Computed values

1. orthorhombic Ga₃AlN₄ (Pmn2₁, No. 31): hybrid DFT (HSE06) heat of formation -0.80 eV atom⁻¹
2. trigonal Ba₃CaMg₅Bi₆ (P31m, No. 157): DFT (r2SCAN) computed electronic band gap 1.14 eV
3. CoCr(BO3)2 (R-3), temperature: 300: r2SCAN+U four-phonon contribution to the total scattering rate of heat-carrying phonons at 300 K (BTE, r2SCAN+U) 2.2 %, mean free path at which the normalized cumulative κph reaches 0.5 at 300 K in r²SCAN+U BTE calculations 78.2 nm
4. orthorhombic InSiAs (Imm2, No. 44): hybrid DFT (HSE06) computed min. direct gap 1.24 eV